DFT results

1. NiGa7Si8O28 (P1), (001) surface: r²SCAN surface energy γ 1.23 J m⁻²
2. Hf5NbN6 (C2/m, No. 12): r²SCAN total magnetic moment per atom 0.00 μ_B/atom
3. Zr2CO (R-3m): r²SCAN incompressibility 209 GPa
4. Y2P4O13 (C2/c, No. 15): HSE06 theoretical minimum direct band gap 7.49 eV
5. Hg4BeSe5 (I-4, No. 82): r2SCAN+rVV10 ρ 7.72 g/cm3, energy relative to competing phases 35 meV atom⁻¹, E_coh 2.39 eV per atom
6. Ag2SiTeS2 (Imm2): G0W0@r2SCAN (with r2SCAN's spin-orbit coupling added) minimum vertical band gap from one-shot GW with spin-orbit coupling 1.82 eV, theoretical difference between the direct and fundamental band gaps (G0W0+SOC) 0.00 eV
7. MoMn2B4 (Immm), (015) surface: r²SCAN vacuum work function 4.55 eV
8. Sc2O2(TeO3) (P21/c, No. 14), (100) slab: r²SCAN ionization energy 6.09 eV
9. PbS (Cmcm, No. 63), interstitial Tl: a hydrogen-like model (on r2SCAN+rVV10's band mass) (remark: a hydrogen-like estimate) HSE06 donor ionization energy 0.00 eV
10. W2Si (I4/mcm, No. 140), slab: large: r²SCAN (remark: −2.59 eV on another face) r2SCAN-calculated chlorine adsorption energy ΔE_Cl -2.18 eV
11. NaLiS(101) (P4/nmm, No. 129): r²SCAN surface energy γ 0.46 J m⁻²
12. Rb2LiTbCl6 (Fm-3m, No. 225): a search for hops corrected in HSE06 (with a learned potential, which alone relaxed some or all structures) (remark: here with no correction for the supercell's size) activation energy for chlorine migration by the vacancy mechanism along the most favourable path, calculated with HSE06 0.559 eV
13. Sc3MgO (Pm-3m, No. 221): r²SCAN shear modulus μ 68 GPa, modulus of elasticity 162 GPa
14. dolomite-type SrSn(BO3)2(10-14): r2SCAN+rVV10 (remark: about 0.9 eV more on a face of like energy) semilocal EA 2.37 eV, depth of the valence band maximum below the vacuum level in semilocal DFT 7.03 eV
15. BaPt2Sb2 (C2/m, No. 12): r²SCAN volume 24.4 Å3/atom
16. Bi3W2SbO12 (P1): r2SCAN+rVV10 energy separation to the next conduction band at the CBM 1.00 eV, minimum splitting between the top two valence bands near the VBM 0.59 eV, smallest principal effective mass of holes 1.70 m₀, largest principal effective mass of holes 17.63 m₀, splitting between the spin-up and spin-down valence band maxima 0.00 eV, splitting between the top two valence bands at the VBM 0.66 eV